DFT results

With r²SCAN+rVV10, we obtain for MoMnSb2 (Pnnm) an enthalpy of formation of -0.07 eV per atom.